First-principles data

When the reaction Rh(CH2CHCHCH2)(Cp)* → Rh(Cp)* + CH2CHCHCH2* on Rh(111) is calculated with RPBE//rev-vdW-DF2 (remark: this method puts whole depositions too far uphill), the ΔE<sub>r</sub> (each adsorbed species calculated separately) is -0.91 eV.

We ran RPBE//rev-vdW-DF2 on the reaction NH3* + F* → NH2* + HF* on Al-terminated Al3Ta(110) (remark: not checked against measurements) and found that its ΔE<sub>r</sub> (each adsorbed species calculated separately) is 0.97 eV.

We ran optB88-vdW//rev-vdW-DF2 on the elementary step acac* + NH<sub>3</sub>* -> Hacac* + NH<sub>2</sub>* on the Mo(110) surface (Hacac: acetylacetone (enol), acac: acetylacetonate) (remark: not checked against measurements) and found that its ΔE<sub>r</sub> (each adsorbed species calculated separately) is 0.54 eV.

When surface decomposition of WO<sub>2</sub>* to WO* + O* on the Si termination of tetragonal-phase WSi<sub>2</sub>(112) is calculated with optB88-vdW//rev-vdW-DF2 (remark: this method puts whole depositions too far uphill; the surface itself rearranges), the ΔE<sub>r</sub> (each adsorbed species calculated separately) is 0.20 eV.

When the reaction H2 → H* + H* (with one H going to the surface's O) on Ru(0001), with a quarter layer of O in hcp hollows (2×2) (1.01 nm² cell) is calculated with RPBE//r²SCAN+rVV10 (remark: not checked against measurements), the ΔE<sub>rxn</sub> (separated reactants → adsorbed products, surface annealed) is -0.08 eV.

When H loss from CH<sub>3</sub>CH<sub>2</sub>CH<sub>3</sub>* to give CH<sub>3</sub>CH<sub>2</sub>CH<sub>2</sub>* and H* on the Si-terminated (210) facet of HfSi (axis convention b < c < a) is calculated with rev-vdW-DF2 (remark: not checked against measurements), the ΔE<sub>r</sub> (each adsorbed species calculated separately) is 0.59 eV.

When the etch step (*O)3Si(CH3) + HF(g) + NH3(g) → (*O)3SiF + CH4(g) + NH3(g) (HF replacing CH3, with NH3 as the proton's relay) on amorphous SiO2 with 4.1 Si-CH3 per nm² (at the Si that starts bonded to O at 1.62, O at 1.64, O at 1.67 and C at 1.85 Å, whose 1.85 Å bond breaks, 1.45 nm² cell) is calculated with rev-vdW-DF2//r²SCAN+rVV10 (remark: not checked against measurements; may include the release of crowding strain; one patch of a glass that a learned potential made; one site of one small amorphous model), the net energy change from isolated reactants to isolated products is -1.55 eV, the ΔE (separated reactants → adsorbed products) is -1.98 eV and the energy to remove the two co-adsorbed product molecules to the gas phase is 0.42 eV.

We ran rev-vdW-DF2 on H scission step SiH<sub>3</sub>OC(CH<sub>3</sub>)(CHC(CH<sub>3</sub>)(O))* → SiH<sub>2</sub>OC(CH<sub>3</sub>)(CHC(CH<sub>3</sub>)(O))* + H* on the Si termination of CoSi<sub>2</sub>(111) (remark: not checked against measurements; a lower, chelated state may have been missed) and found that its ΔE<sub>r</sub> (each adsorbed species calculated separately) is -1.15 eV.

When the reaction Ti(NH<sub>2</sub>)I* + H* → Ti(NH<sub>2</sub>)* + HI* on the N/Ti-terminated TiN(100) surface is calculated with rev-vdW-DF2 (remark: this method puts whole depositions too far uphill), the ΔE<sub>r</sub> (each adsorbed species calculated separately) is 2.66 eV.

When dissociation of adsorbed cyclo[CH<sub>2</sub>CH<sub>2</sub>CH<sub>2</sub>CH<sub>2</sub>CH<sub>2</sub>] into cyclo[CH<sub>2</sub>CH<sub>2</sub>CH<sub>2</sub>CH<sub>2</sub>CH]* and H* on Cu(111) is calculated with r²SCAN+rVV10//rev-vdW-DF2 (remark: not checked against measurements), the ΔE<sub>r</sub> (each adsorbed species calculated separately) is 0.79 eV.

We ran RPBE//rev-vdW-DF2 on bond cleavage in CH<sub>3</sub>Cl* yielding CH<sub>3</sub>* and Cl* on the Mo/N-terminated (001) facet of β-phase Mo<sub>2</sub>N (remark: not checked against measurements) and found that its ΔE<sub>r</sub> (each adsorbed species calculated separately) is -1.55 eV.

When the dissociation of adsorbed AlH<sub>3</sub>(N(CH<sub>3</sub>)<sub>3</sub>) into adsorbed AlH<sub>3</sub> and adsorbed N(CH<sub>3</sub>)<sub>3</sub> on Ir(111) is calculated with optB88-vdW//rev-vdW-DF2 (remark: this method puts whole depositions too far uphill; a bond is so stretched that an adsorbate may be little more than its pieces), the ΔE<sub>r</sub> (each adsorbed species calculated separately) is 0.15 eV.